Simulation summary

(010)-oriented monoclinic In₄P₂AsSb surface (Cm, no. 8), 4.3 Å thick film | DFT (PBEsol) | average nearest-neighbor distance ⟨dNN⟩ 2.545 Å | slab thickness between the outermost nuclei 3.351 Å | shortest interatomic distance d_min 2.488 Å
(001)-oriented pseudobrookite MgTi₂O₅ surface, 15.2 Å thick film | DFT (PBE) | average nearest-neighbor distance ⟨dNN⟩ 1.871 Å | slab thickness between the outermost nuclei 14.15 Å | shortest interatomic distance d_min 1.688 Å
monoclinic SnCuO₂ (Cm, no. 8), 2D form, 1 monolayer | rVV10 | average nearest-neighbor distance ⟨dNN⟩ 1.975 Å | thickness excluding van der Waals radii 6.436 Å | lattice constant a 4.235 Å | unit-cell parameter b 6.024 Å
(010)-oriented orthorhombic BiSeI surface (Pnma, no. 62), 8.4 Å thick film | DFT (PBE) | average nearest-neighbor distance ⟨dNN⟩ 2.802 Å | slab thickness between the outermost nuclei 7.125 Å | shortest interatomic distance d_min 2.665 Å
(110)-oriented rutile TiO₂ surface (P4₂/mnm, no. 136), 6.6 Å thick film | DFT (PBE) | average nearest-neighbor distance ⟨dNN⟩ 1.860 Å | slab thickness between the outermost nuclei 6.011 Å | shortest interatomic distance d_min 1.781 Å
(100)-oriented tetragonal Ga₃AsSb₂ surface (I-4m2, no. 119), 6.3 Å thick film | DFT-LDA | average nearest-neighbor distance ⟨dNN⟩ 2.533 Å | slab thickness between the outermost nuclei 4.795 Å | shortest interatomic distance d_min 2.436 Å
(110)-oriented cubic Co₂FeAl surface (Fm-3m, no. 225), 4.0 Å thick film | DFT (PBEsol) | average nearest-neighbor distance ⟨dNN⟩ 2.358 Å | slab thickness between the outermost nuclei 2.364 Å
Ag, film with its surfaces parallel to the (0001) planes, thickness ≈ 7 Å, Co substituted for the outermost Ag | DFT (PBE) | average nearest-neighbor distance ⟨dNN⟩ 2.721 Å | thickness excluding van der Waals radii 4.261 Å | distance from a substituent to the closest unsubstituted atom of the slab 2.721 Å